First-principles data

When the elementary step SiHI2* → SiHI* + I* at the Co/Si-terminated (100) surface of CoSi is calculated with harmonic transition-state theory on optB88-vdW//rev-vdW-DF2 (remark: the same calculation in rev-vdW-DF2 missed its lab check on barriers; a bond is so stretched that an adsorbate may be little more than its pieces), the base-10 logarithm of the per-site reverse rate constant in s⁻¹ at 300 °C and unit coverages is 11.2.

We ran harmonic transition-state theory on r²SCAN+rVV10//rev-vdW-DF2 on the elementary step RuH2(PF3)2* + * → RuH2(PF3)* + PF3* on Ru(0001) (remark: the same calculation in rev-vdW-DF2 missed its lab check on barriers; an earlier saddle may be higher) and found that its base-10 logarithm of the per-site reverse rate constant in s⁻¹ at 300 °C and unit coverages is 8.5.